Task: estimate the PBEsol+DMFT at 600 K with a fixed double counting, paramagnetic result for TiMnH (P4/mmm) (double counting: fixed, bands: pbesol, kelvin: 600).
Answer: paramagnetic DMFT band gap 0.0 eV, largest PM-state long-lived site magnetic moment along one axis calculated with DMFT 2.36 μB and largest instantaneous local magnetic moment along one axis from DMFT 2.91 μB